Calculated properties

Calculations on the reaction CF2C(O)O* → CFC(O)O* + F* on Ru(0001) with RPBE//rev-vdW-DF2 (remark: not checked against measurements) yield a reaction energy at infinite separation of the adsorbed species of -0.30 eV.